Computed values

formula & system & theory & remark & molecular adsorption energy (negative if bound) [eV] \\
\hline
methylated a-SiO$_{2}$ (SiOCH model) with 2.8 Si-CH$_{3}$ and 1.4 OH per nm² & dicarbonyl(methylcyclopentadienyl)(nitrosyl)molybdenum adsorbed, 1.45 nm² cell & HSE06-D3(BJ)//r2SCAN+rVV10 & not checked against measurements; one patch of a glass that a learned potential made; the slab may have a lower form & -0.92 \\